DFT results

| Crystal | Space group | Theory | Result |
|---|---|---|---|
| tetragonal NiCuK$_{2}$F$_{6}$ | P4/mbm | r2SCAN+U | convex hull distance ΔE$_{hull}$ 2 meV/atom; density 4.00 g/cm³ |
| orthorhombic calcium diantimonide | Pnma | r2SCAN+rVV10 | convex hull distance ΔE$_{hull}$ 3 meV/atom |
| trigonal BiFr$_{2}$F$_{6}$ | P-3m1 | r²SCAN | convex hull distance ΔE$_{hull}$ 12 meV/atom; density 6.57 g/cm³; heat of formation with spin-orbit effects included -2.556 eV atom⁻¹ |
| hexagonal Ir$_{3}$Mn$_{2}$La | P6/mmm | r²SCAN | convex hull distance ΔE$_{hull}$ 55 meV/atom |
| monoclinic Ir$_{2}$Sm$_{5}$ | C2/c | r²SCAN | convex hull distance ΔE$_{hull}$ 0.0 meV/atom; heat of formation with spin-orbit effects included -0.641 eV atom⁻¹ |
| monoclinic Sr$_{8}$N$_{4}$F$_{3}$ | C2/m | r²SCAN | convex hull distance ΔE$_{hull}$ 83 meV/atom; E$_{coh}$ 4.12 eV atom⁻¹; density 4.41 g/cm³ |
| orthorhombic Al$_{5}$ZnV$_{6}$ | Immm | r²SCAN | convex hull distance ΔE$_{hull}$ 10 meV/atom |
| monoclinic GaY$_{2}$Ge | P2$_{1}$/m | r²SCAN | convex hull distance ΔE$_{hull}$ 0.0 meV/atom; E$_{coh}$ 4.65 eV atom⁻¹; total DOS at the Fermi energy 0.35 per eV per atom; unrenormalized Sommerfeld coefficient γ$_{0}$ 3.28 mJ/(mol K²) |
| VCoSi | P21/m | r²SCAN | convex hull distance ΔE$_{hull}$ 30 meV/atom |
| monoclinic Ba$_{5}$P$_{3}$ | C2/m | r2SCAN+rVV10 | convex hull distance ΔE$_{hull}$ 51 meV/atom; E$_{coh}$ 3.86 eV atom⁻¹; density 4.60 g/cm³ |
| B2 MgTm | Pm-3m | r²SCAN | convex hull distance ΔE$_{hull}$ 0.0 meV/atom |
| monoclinic Al$_{3}$V$_{2}$Ti$_{4}$C$_{3}$ | C2/c | r²SCAN | convex hull distance ΔE$_{hull}$ 2 meV/atom |
| Ca5Ge2Sb | I4/mcm | r²SCAN | convex hull distance ΔE$_{hull}$ 0.0 meV/atom; E$_{coh}$ 3.50 eV atom⁻¹; density 3.45 g/cm³; heat of formation with spin-orbit effects included -0.913 eV atom⁻¹ |
| tetragonal ordered FeGa$_{0.5}$Al$_{0.5}$ | P4/mmm | r²SCAN | convex hull distance ΔE$_{hull}$ 5 meV/atom; total DOS at the Fermi energy 0.20 per eV per atom; unrenormalized Sommerfeld coefficient γ$_{0}$ 0.96 mJ/(mol K²); density 6.76 g/cm³ |
| AgFeO4 | P-1 | r2SCAN+U | convex hull distance ΔE$_{hull}$ 170 meV/atom; density 5.29 g/cm³ |
| K8I3Cl4 | C2/m | r2SCAN+rVV10 | convex hull distance ΔE$_{hull}$ 69 meV/atom; E$_{coh}$ 2.96 eV atom⁻¹; density 2.37 g/cm³; heat of formation with spin-orbit effects included -1.823 eV atom⁻¹ |
| monoclinic IrBa$_{6}$Se$_{2}$I$_{3}$ | C2/m | r2SCAN+rVV10 | convex hull distance ΔE$_{hull}$ 0.0 meV/atom; E$_{coh}$ 4.24 eV atom⁻¹; density 5.42 g/cm³; heat of formation with spin-orbit effects included -1.663 eV atom⁻¹ |
| tetragonal Mn$_{4}$CrTi$_{5}$ | P4/mmm | r²SCAN | convex hull distance ΔE$_{hull}$ 13 meV/atom; total DOS at the Fermi energy 0.71 per eV per atom; unrenormalized Sommerfeld coefficient γ$_{0}$ 16.8 mJ/(mol K²) |
| monoclinic RhMnSbO$_{6}$ | C2/c | r2SCAN+U | convex hull distance ΔE$_{hull}$ 131 meV/atom; total DOS at the Fermi energy 0.33 per eV per atom; unrenormalized Sommerfeld coefficient γ$_{0}$ 6.93 mJ/(mol K²); density 6.36 g/cm³; heat of formation with spin-orbit effects included -1.437 eV atom⁻¹ |
| Ca5Sb2P | Pnma | r2SCAN+rVV10 | convex hull distance ΔE$_{hull}$ 0.0 meV/atom; E$_{coh}$ 3.78 eV atom⁻¹; density 3.46 g/cm³; heat of formation with spin-orbit effects included -1.255 eV atom⁻¹ |
| trigonal RhAgTlF$_{6}$ | P312 | r²SCAN | convex hull distance ΔE$_{hull}$ 54 meV/atom; E$_{coh}$ 3.45 eV atom⁻¹; density 5.43 g/cm³; heat of formation with spin-orbit effects included -1.687 eV atom⁻¹ |
| trigonal BiNaKCl$_{6}$ | P312 | r2SCAN+rVV10 | convex hull distance ΔE$_{hull}$ 84 meV/atom; E$_{coh}$ 2.89 eV atom⁻¹; density 2.93 g/cm³; heat of formation with spin-orbit effects included -1.458 eV atom⁻¹ |
| Tb6FeBi2 | P-62m | r2SCAN+rVV10 | convex hull distance ΔE$_{hull}$ 19 meV/atom |
| monoclinic NpThNa$_{2}$N$_{4}$ | P2/m | r²SCAN | convex hull distance ΔE$_{hull}$ 15 meV/atom |